DFT results

The etch step (*N)2(*NH)SiH + H2O(g) → (*N)2SiH(OH)···*NH2 (H2O adding across the Si-N back bond (to *NH)) on β-Si₃N₄ (0001) slab, Si-H coverage 6.0 nm⁻² and NH coverage 6.0 nm⁻² (simulation box with 1.50 nm² in-plane area) was studied in r²SCAN+rVV10, where its Si-O distance at the transition state (a bond that the reaction forms) equals 1.89 Å, its N-H distance at the transition state (a bond that the reaction forms) equals 1.30 Å, its scissile O–H bond length in the transition structure equals 1.18 Å and its lower limit of the transition-state imaginary vibrational frequency equals 1032 cm^-1.
The reaction O-H* + Si2Cl6 + NH3 → O-Si(SiCl3)Cl2* + NH3·HCl (first ligand exchange; SiCl3 = trichlorosilyl) on SiO₂(101) (α-cristobalite, 4.9 single silanols/nm²) (simulation box cross-sectional area: 1.63 nm2) was studied in r²SCAN+rVV10 (remark: the saddle covers only part of the step), where its saddle-point distance R(Si···O) of the bond formed in the reaction equals 2.49 Å, its TS bond length of the scissile O-H bond equals 1.12 Å and its TS bond length of the scissile Si-Cl bond equals 2.06 Å.
Within r²SCAN+rVV10, the etch step (*GeH)(*Si)2Si(OH) + H2O(g) + H2O(g) → (*GeH)(*Si)Si(OH)2 + *SiH + H2O(g) (H2O breaking the Si-Si back bond, with a second H2O as the proton's relay) on Si₀.₅Ge₀.₅(100) with coadsorbed OH (on every dimer Si) and H (on every dimer Ge) in an alternating-side pattern along the row (scission of the 2.36 Å bond at the Si center initially coordinated by one O (1.66 Å), two Si (2.35, 2.36 Å) and one Ge (2.47 Å), 1.22 nm² cell) (remark: one random arrangement of the alloy) is found to have a Si-O distance at the transition state (a bond that the reaction forms) of 1.71 Å, a O-H distance at the transition state (a bond that the reaction forms) of 1.06 Å, a Si-H distance at the transition state (a bond that the reaction forms) of 1.95 Å, an O···H distance in the TS, shorter of the two bonds that break of 1.11 Å, an O···H distance in the TS, longer of the two bonds that break of 1.40 Å and a TS bond distance of the Si–Si bond cleaved in the reaction of 3.52 Å.